{"compound": "α-PbO2-type SnO2", "space_group": "Pbcn", "system": "+3.6% shear strain between [010] and [100]", "method": "PBEsol", "softest optical mode frequency at q = 0 (negative if unstable) [1/cm]": 134.4}
{"compound": "baddeleyite-type TaNO", "system": "+1.6% biaxial strain in the (010) plane, other dimensions held", "method": "r2SCAN", "softest optical mode frequency at q = 0 (negative if unstable) [1/cm]": 122.2, "average electronic part of the relative permittivity": 7.864, "directionally averaged long-wavelength refractive index": 2.804}
{"compound": "GeTiO4", "space_group": "Cc", "system": "-2% biaxial strain in the (100) plane", "method": "rigid-ion Morse (force field)", "remark": "doubtful", "softest optical mode frequency at q = 0 (negative if unstable) [1/cm]": 21.41}
{"compound": "tetragonal zircon VBiO4", "space_group": "I4_1/amd", "method": "HSE06", "softest optical mode frequency at q = 0 (negative if unstable) [1/cm]": 56.68}